Computed values

Crystal	Symmetry	Theory	Shear modulus [GPa]	Young's modulus E [GPa]
orthorhombic LiVO5P	-	r2SCAN+U	64	160
Ho3Ca2Se6	C2/m	r2SCAN+rVV10	37	92
TiFe11O16	Pnnm	r2SCAN+U	65	174
ScSbTe3	R3m	r2SCAN+rVV10	21	53
Mo5Ta7	Cmmm	DFT (r2SCAN)	75	203
Sc2CaTe4	C2/m	r2SCAN+rVV10	24	59
Ni4SrO8	C2/m	r2SCAN+U	49	124
Sr2CuSb2O8	C2/m	r2SCAN+U	34	93
Ti4WC5	C2/m	DFT (r2SCAN)	218	523
SmLa2Si2	P4/mbm	r2SCAN+rVV10	42	105
BaLaSn	I4/mmm	DFT (PBEsol)	17	43
CaHfN2	R-3m	r2SCAN+rVV10	144	344
AuMgY	P-62m	DFT (r2SCAN)	25	68
SnPbS2	Pmc21	r2SCAN+rVV10	22	54
Co2Tb3Ge3	Cmcm	DFT (r2SCAN)	64	158
ZrSrSi2O7	P21/c	DFT (r2SCAN)	54	139
Ru2Cd2O7	Fd-3m	DFT (r2SCAN)	90	231
BaDy2O4	Pnma	r2SCAN+rVV10	66	169
IrFe2	Cmcm	DFT (r2SCAN)	103	268
Ba2Te3	I41md	DFT (r2SCAN)	13	34
GaZrCu2	Fm-3m	DFT (r2SCAN)	44	120
AlInO3	R-3	DFT (r2SCAN)	98	254
GaCd2AgSe2S2	Cm	r2SCAN+rVV10	15	41
SrTeO4	P21/c	r2SCAN+rVV10	32	80
Sn2Ni2Mg	Pmmn	DFT (r2SCAN)	54	138
La7Sn3N2	Cmmm	DFT (r2SCAN)	30	77
Sc5N4	R-3m	DFT (r2SCAN)	89	223
AgCu2PSe4	I-42m	DFT (r2SCAN)	20	54
GaTi5Sb3	P63/mcm	DFT (r2SCAN)	76	189
Ga2Zn3Na	P6/mmm	DFT (r2SCAN)	18	49
MnZnMg30O32	P4/mmm	r2SCAN+U	129	309
CaSr4Si3	I4/mcm	DFT (r2SCAN)	26	63